Calculated properties

the reaction O2* → 2 O* on Rh(211) precovered with 7.5 O per nm² (1.07 nm² cell) was studied in harmonic transition-state theory on optB88-vdW//rev-vdW-DF2 (remark: the same calculation in rev-vdW-DF2 missed its lab check on clean surfaces' barriers; the layer rearranges into a higher form than its reference, and a lower one may exist; any barrier to entering the layer is left out; no saddle, as the path falls straight to the products), where its log10 of the probability of reaction per impinging gas molecule at 300 °C, provided the layer does not block it equals 0.0.

Within harmonic transition-state theory on optB88-vdW//rev-vdW-DF2, *CH3CH2OH → *CH2CH2OH + *H on PF3*-precovered Ir(111), 2.9 PF3* nm⁻² (simulation cell of 1.03 nm² in the surface plane) (remark: the same calculation in rev-vdW-DF2 missed its lab check on clean surfaces' barriers; any barrier to entering the layer is left out) is found to have a log10 of the probability of reaction per impinging gas molecule at 300 °C, provided the layer does not block it of -2.7.

Within harmonic transition-state theory on r2SCAN+rVV10//rev-vdW-DF2, the reaction Co(CO)4* → Co(CO)3* + CO* on Co/Si-terminated CoSi(100) precovered with 2.6 N(CH3)2 per nm² (simulation cell of 1.17 nm² in the surface plane) (remark: the same calculation in rev-vdW-DF2 missed its lab check on clean surfaces' barriers; the barrier may be too high, as the path starts above the reactants' lowest state; the saddle is mainly another motion than the bond's breaking; the slab's lower magnetic state isn't used; may be too fast, as any rise to the separated fragments isn't counted) is found to have a log10 of the probability of reaction per impinging gas molecule at 300 °C, provided the layer does not block it of 0.0.

the reaction Ni(CH2CHCH2)(Cp)* → Ni(cyclo[CCHCHCHCH])(CH2CHCH2)* + H* on Ni-terminated δ-Ni2Si(100) (axes b < a < c) precovered with 7.6 H per nm² (simulation cell of 1.05 nm² in the surface plane) was studied in harmonic transition-state theory on optB88-vdW//rev-vdW-DF2 (remark: the same calculation in rev-vdW-DF2 missed its lab check on clean surfaces' barriers; the layer rearranges into a higher form than its reference, and a lower one may exist; DFT didn't follow the whole path; may be too fast, as any rise to the separated fragments isn't counted), where its log10 of the probability of reaction per impinging gas molecule at 300 °C, provided the layer does not block it equals -0.8.